Calculated properties

PBEsol ΔSCF on r2SCAN+rVV10 geometries run on bare Si(100) p(2×2) surface with tilted dimers, O atom (bonded to H and O, and to Si of the surface) of intact adsorbed H2O2, adsorption density 0.85 nm⁻² (remark: at best metastable, as a reacted form is lower; less sure, as electrons probably drifted into a level that the hole pulls down) finished: core-level O 1s binding energy (from the vacuum level of the adsorbate-free surface, calibrated to one measured line) = 539.37 eV
PBEsol ΔSCF on r2SCAN geometries run on TiN(111)/o-Hf0.5Zr0.5O2/TiN(111) heterostructure with extra O at an areal density of 5.6 nm⁻², O atom (bonded to 2 Zr at 2.03 to 2.09 Å and 1 Hf at 2.05 Å; 3.8 Å into the orthorhombic Hf0.5Zr0.5O2 from the electrode's outer plane that the polarization points away from) in a stack (remark: atoms' shifts narrowly missed their lab check; one small model of the interface; the oxide has a head-to-head domain wall; the oxide's binding energies are probably too high) finished: core-level O 1s binding energy (from the Fermi level, calibrated to one measured line) = 531.28 eV
r2SCAN ΔSCF on r2SCAN+rVV10 geometries run on OH-terminated amorphous InGaZnO4 (6.9 OH nm⁻²), surface O atom (bonded to H and Ga, and to Si of the adsorbate; donating an H bond to O; 0.3 Å above the adsorbate-free surface's top heavy atom) beside intact adsorbed SiMe3Cl, adsorption density 0.86 nm⁻² (remark: its lab check passed, but had no case like this; one small patch, and a learned potential made the glass; the surface is metastable, as it has a lower form; partly dissociated, with a bond stretched by over 18%; at best metastable, as a reacted form is lower) finished: core-level O 1s binding energy (from the vacuum level of the adsorbate-free surface, calibrated to one measured line) = 537.46 eV, core-level O 1s binding-energy shift (relative to the substrate's own line) = 2.91 eV, initial-state part of the O 1s shift (relative to the substrate's own line) = 1.59 eV, final-state (screening) part of the O 1s shift (relative to the substrate's own line) = 1.32 eV
HSE06 ΔSCF run on HfO2/SiO2 on Si0.75Ge0.25(001) strained to Si, mean line of the regular O atoms inside the amorphous SiO2 on the channel's upper face in a stack (remark: one small model of the interface; the alloy is an ordered stand-in) finished: core-level O 1s binding energy (from the valence band maximum of Si0.75Ge0.25, calibrated to one measured line) = 532.23 eV
PBEsol ΔSCF on r2SCAN+rVV10 geometries run on clean Ru(0001), O atom (bonded to C and Si, and to Ru of the surface) of intact adsorbed SiMe3(OEt), adsorption density 0.99 nm⁻² (remark: its lab check passed, but had no case like this; at best metastable, as a reacted form is lower) finished: core-level O 1s binding energy (from the Fermi level, calibrated to one measured line) = 532.39 eV
PBEsol ΔSCF on r2SCAN+rVV10 geometries run on clean GaAs(110) slab, O atom (bonded to H and C) of intact adsorbed acetic acid, adsorption density 0.74 nm⁻² (remark: its lab check passed, but had no case like this; less sure, as electrons probably drifted into a level that the hole pulls down) finished: core-level O 1s binding energy (from the vacuum level of the adsorbate-free surface, calibrated to one measured line) = 538.87 eV
HSE06 ΔSCF on r2SCAN+rVV10 geometries run on hydroxylated monoclinic ZrO2(-111) surface (4.5 bridging OH/nm²), O atom (bonded to Ru, and to Zr of the surface; one of 2 alike) of intact adsorbed RuO4, adsorption density 0.75 nm⁻² (remark: its lab check passed, but had no case like this; a bond of the surface opens; less sure, as electrons probably drifted into a level that the hole pulls down) finished: core-level O 1s binding energy (from the vacuum level of the adsorbate-free surface, calibrated to one measured line) = 535.44 eV, core-level O 1s binding-energy shift (relative to the substrate's own line) = 0.80 eV
PBEsol ΔSCF on r2SCAN geometries run on orthorhombic Hf0.5Zr0.5O2 film between (001)-oriented tungsten electrodes, with 6.0 extra oxygen atoms per square nanometer, O atom (bonded to 2 Hf at 2.02 to 2.17 Å and 1 W at 2.07 Å; 2.5 Å from the defect's centre; 1.9 Å into the orthorhombic Hf0.5Zr0.5O2 from the electrode's outer plane that the polarization points away from) at interstitial O (in the electrode's outer plane that the polarization points away from) in a stack (remark: atoms' shifts narrowly missed their lab check; one small model of the interface; the stack has a lower, rebuilt form; the oxide's binding energies are probably too high) finished: core-level O 1s binding energy (from the Fermi level, calibrated to one measured line) = 530.17 eV
r2SCAN ΔSCF on r2SCAN+rVV10 geometries run on clean Mo(110), O atom (in CH3OS; bonded to S, and to Mo of the surface) of reacted MeSO3H (split into CH3OS (on Mo), O (on Mo) and OH (on Mo)), adsorption density 0.89 nm⁻² (remark: its lab check passed, but had no case like this; other products may be lower) finished: core-level O 1s binding energy (from the Fermi level, calibrated to one measured line) = 530.61 eV
PBEsol ΔSCF on r2SCAN+rVV10 geometries run on HfO2(-111) (monoclinic, hydroxylated, 2.3 terminal OH + 2.3 bridging OH + 2.3 H2O per nm²), surface O atom (bonded to H and 3 Hf; donating an H bond to O; 1.5 Å below the adsorbate-free surface's top heavy atom) beside reacted acetic acid (split into C2H3O2 (on Hf) and H (on O)), adsorption density 0.76 nm⁻² (remark: its lab check passed, but had no case like this; other products may be lower) finished: core-level O 1s binding energy (from the vacuum level of the adsorbate-free surface, calibrated to one measured line) = 536.27 eV, core-level O 1s binding-energy shift (relative to the substrate's own line) = 1.39 eV
HSE06 ΔSCF on r2SCAN+rVV10 geometries run on α-Al2O3(1-102) after hydroxylation, with 4.1 OH/nm² in terminal and 4.1 OH/nm² in bridging positions, surface O atom (bonded to H and Al; accepting an H bond from O; level with the surface's top heavy atom; one of 5 alike) finished: core-level O 1s binding energy (from the vacuum level, calibrated to one measured line) = 536.30 eV, core-level O 1s binding-energy shift (relative to the substrate's own line) = 0.54 eV
PBEsol ΔSCF on r2SCAN geometries run on Mo(110)/a-Al2O3/Mo(110) MIM structure with 6.2 added oxygen atoms per nm², O atom (bonded to 1 Nb at 2.04 Å and 3 Mo at 2.09 to 2.16 Å; bonded to the added Nb; 1.3 Å outside the electrode's outer plane) at Nb on Al's site (2.1 Å into the amorphous Al2O3 from the electrode's outer plane) in a stack (remark: atoms' shifts narrowly missed their lab check; one small model of the interface; the stack has a lower, rebuilt form; the oxide's binding energies are probably too high) finished: core-level O 1s binding energy (from the Fermi level, calibrated to one measured line) = 531.32 eV
r2SCAN ΔSCF on r2SCAN+rVV10 geometries run on clean MgO(100) slab, surface O atom (bonded to 4 Mg, and to Ti of the adsorbate; 0.5 Å above the adsorbate-free surface's top heavy atom) beside intact adsorbed TiCl4, adsorption density 0.71 nm⁻² (remark: its lab check passed, but had no case like this; a bond of the surface opens) finished: core-level O 1s binding energy (from the vacuum level of the adsorbate-free surface, calibrated to one measured line) = 535.91 eV, core-level O 1s binding-energy shift (relative to the substrate's own line) = 2.04 eV, initial-state part of the O 1s shift (relative to the substrate's own line) = 2.82 eV, final-state (screening) part of the O 1s shift (relative to the substrate's own line) = -0.78 eV
HSE06 ΔSCF on r2SCAN+rVV10 geometries run on a-SiO2 (4.1 Si-CH3/nm²), surface O atom (bonded to 2 Si, and to Hf of the adsorbate; 1.5 Å below the adsorbate-free surface's top heavy atom; one of 2 alike) beside intact adsorbed HfI4, adsorption density 0.69 nm⁻² (remark: its lab check passed, but had no case like this; one small patch, and a learned potential made the glass; at best metastable, as a reacted form is lower) finished: core-level O 1s binding energy (from the vacuum level of the adsorbate-free surface, calibrated to one measured line) = 537.78 eV, core-level O 1s binding-energy shift (relative to the substrate's own line) = 0.50 eV
r2SCAN ΔSCF on r2SCAN+rVV10 geometries run on gaseous triethoxoantimony (Sb(OEt)3), O atom (bonded to C and Sb; one of 3 alike), isolated-molecule calculation (remark: its lab check passed, but lacked some of these elements) finished: core-level O 1s binding energy (from the vacuum level, calibrated to one measured line) = 536.96 eV, core-level O 1s binding-energy shift (relative to O bonded to 2 H in gaseous H2O) = -2.94 eV, initial-state part of the O 1s shift (relative to O bonded to 2 H in gaseous H2O) = -0.38 eV, final-state (screening) part of the O 1s shift (relative to O bonded to 2 H in gaseous H2O) = -2.56 eV
r2SCAN ΔSCF on r2SCAN+rVV10 geometries run on clean TiN(100) slab, O atom (bonded to H and C, and to Ti of the surface) of intact adsorbed CF3COOH, adsorption density 0.86 nm⁻² (remark: its lab check passed, but had no case like this; at best metastable, as a reacted form is lower) finished: core-level O 1s binding energy (from the Fermi level, calibrated to one measured line) = 533.76 eV